HISS run on baddeleyite-type hafnium(IV) oxide, Ag_Hf, spin magnetic moments of 1 and 0 μB in charge states +2 and +1, respectively, metastable in charge state +1 (remark: such values missed their lab check) finished: PL band width W(0 K) for electron capture by the +2 state = 0.54 eV